Task: estimate the PBEsol result for Fe on Al's site in AlSb (F-43m) (neutral, 5 unpaired electrons) (remark: its small supercell probably lowers the symmetry).
Answer: nearest-neighbor Fe–Sb distance (4 Sb atoms) 2.58 Å and Fe–Sb stretching force constant for the 4 nearest Sb neighbors 4.8 eV/Å²